DFT results

compound  space group  case  method  remark  result
ReWS3Se  P3m1, no. 156  -  rVV10  -  elastic stiffness c33 54.36 GPa; elastic stiffness c44 12.86 GPa; Poisson's ratio (Hill) 0.249
Rh3PdGa2  P-3m1, no. 164  -  LDA  doubtful: it includes the strain energy of another functional's geometry  formation energy -0.5 eV/atom
Ti4Mo4C3N  I4mm, no. 107  -  MACE-MPA-0 (machine-learned potential)  -  elastic stiffness c44 109.8 GPa; Poisson's ratio (Hill) 0.283; longitudinal sound speed in the polycrystalline material 7.376 km s⁻¹; speed of sound (shear waves, polycrystal) 4.058 km s⁻¹; Debye temperature (elastic) 585.3 K
Ba2Te2Se3S  Fmm2  -  PBEsol  doubtful: the cell and its end members may not have kept one structure  energy of mixing ΔE_mix (reference states: BaTeSe2 and BaTeS2, both in space group P4mm) 6.922 meV atom⁻¹
MgCd4S2Se3  R3m, no. 160  -1.5% uniaxial strain along [0001]  PBEsol  -  E(ε) − E(0) 1.152 meV atom⁻¹; uniaxial stress (+ tensile, − compressive) -0.925 GPa
Mo6PtCu  Pm-3  -  LDA (VWN)  -  density of states N(E) averaged over approximately EF ± 0.2 eV 0.844 states/eV per atom
BeZn3Se2Te2  Pmm2, no. 25  -  PBEsol  -  frequency of the lowest Γ-point optical mode (negative values denote imaginary frequencies) 48.11 cm-1; relative permittivity εr (electronic contribution, averaged over directions) 7.950; orientationally averaged refractive index in the long-wavelength limit 2.820
RhAlCl6  C2, no. 5  -  r2SCAN+D3(BJ)  without LO-TO splitting  top zone-centre optical mode 384 cm-1
LaAlGe (lanthanum aluminum germanide)  I41md, no. 109  -  r2SCAN  -  density of states N(E) averaged over approximately EF ± 0.2 eV 0.190 states/eV per atom
Cu3SbTeS3  R3m, no. 160  -  r2SCAN  -  theoretical band gap 0.0 eV
NbMoW  Imma, no. 74  -  vdW-DF2  -  cell volume per atom 18 A^3/atom
ScYInGa  P4mm, no. 99  on the lattice of LaYInGa  PBEsol  -  theoretical band gap 0.0 eV
Sc2AuAl  P4/mmm, no. 123  -  AM05  -  density of states N(E) averaged over approximately EF ± 0.2 eV 0.670 states/eV per atom; ⟨vF⟩ 3.357 10⁵ m/s
Ti3NiCu8  P-3m1, no. 164  -  HSE06  -  cell volume per atom 13 A^3/atom
Sr3SnSe4  Cmmm, no. 65  -  optB88-vdW  -  cell volume per atom 31 A^3/atom
W5Fe  P4/mmm, no. 123  -  HSE06  -  speed of sound (shear waves, polycrystal) 2.820 km s⁻¹; Debye temperature (elastic) 377.1 K